Computed values

Task: estimate the r²SCAN result for a (112)-oriented surface of YNi2Si2 (I4/mmm) (no spin).
Answer: surface energy σ 1.81 J m⁻²